Simulation summary

| compound | system | functional | remark | result |
|---|---|---|---|---|
| cyclo[C(CH3)CHC(CH3)OSiO] adsorbed on Rh(111) | - | rev-vdW-DF2 | this method missed its lab check | formation energy referenced to gas-phase CH4, H2O, SiH4 and H2 2.20 eV |
| SiH2Br adsorbed on Si-terminated TaSi2(10-12) | - | rev-vdW-DF2 | this method missed its lab check | formation energy E_f with respect to gaseous SiH4, HBr and H2 -1.82 eV |
| SiH on Mo(110) with 7.1 preadsorbed SiCl per nm² | surface cell area 1.12 nm² | RPBE//rev-vdW-DF2 | the same calculation in rev-vdW-DF2 missed its lab check on clean surfaces | formation energy referenced to gas-phase SiH4 and H2 -0.23 eV; shift in adsorption energy vs. the clean surface (positive if weaker) 0.97 eV |
| SiCH2CHCH2 adsorbed on Si-terminated CoSi2(111) | - | optB88-vdW//rev-vdW-DF2 | the same calculation in rev-vdW-DF2 missed its lab check | formation energy E_f with respect to gaseous CH4, SiH4 and H2 2.19 eV |